First-principles data

ωB97M-V/SMD//B3LYP-D4 run on H2O (assisted by NH3) + Si(NHSiH3)(NH2)2-NHSiH3 (nitride cluster model) in water, fourth transition state of Si-N bond cleavage, 3 further explicit waters, etchant at 1 mol/L, associative path; at this point: Si-N breaks finished: Si-N Wiberg bond order (bond to the leaving group) = 0.22, intrinsic atomic orbital charge on the central Si = 1.73 e, intrinsic atomic orbital charge on the leaving N = -0.96 e
ωB97M-V/SMD//B3LYP-D4 run on the first transition state in the aqueous cleavage of the Si-N bond of Si(NH2)3-NH2 (a cluster model of silicon nitride) by HF2⁻, 2 further explicit waters, etchant at 1 mol/L, associative path; at this point: Si-F forms finished: Si-N Wiberg bond order (bond to the leaving group) = 0.84, intrinsic atomic orbital charge on the central Si = 1.74 e, intrinsic atomic orbital charge on the leaving N = -1.04 e, Si-F Wiberg bond order (forming bond) = 0.17